Simulation summary

| formula | symmetry | system | method | remark | formation energy [eV] |
|---|---|---|---|---|---|
| Y$_4$TeSe$_2$ | R$\bar{3}$m, no. 166 | neutral Se self-interstitial, 28-atom cell, from the pure elements | HSE | doubtful: it includes the strain energy of another functional's geometry | -3.6 |
| SnCd$_2$GeAs$_4$ | I$\bar{4}$2m, no. 121 | neutral Sn-site vacancy, 32-atom cell, from the pure elements | HSE | doubtful: it includes the strain energy of another functional's geometry | 3.7 |
| PdCaO$_3$ | Cmcm, no. 63 | neutral Ca-site vacancy, 30-atom cell, from the pure elements | SevenNet-0 (machine-learned potential) | - | 7.1 |
| hexagonal Sr2CoCuP2 | P-6m2, hexagonal | neutral v_P center (next to 3 Cu), 24-atom cell, from the pure elements | GGA-PBEsol | - | 3.4 |
| BeRbF$_3$ | P2$_1$2$_1$2$_1$, no. 19 | neutral F-site vacancy (site 1 of 3), 40-atom cell, from the pure elements | r2SCAN+rVV10 | - | 7.3 |
| NiRb$_2$As$_2$ | Cmcm, no. 63 | neutral Rb-site vacancy (16-fold site), 30-atom cell, from the pure elements | DFT-LDA | doubtful: it includes the strain energy of another functional's geometry | 1.5 |
| Ga6PSb5 | Pmm2 | neutral Sb interstitial, 24-atom cell, from the pure elements | r²SCAN | doubtful | 3.6 |
| Sc3AsS2 | Immm | neutral S interstitial, 30-atom cell, from the pure elements | DFT-LDA | doubtful: it includes the strain energy of another functional's geometry | 1.3 |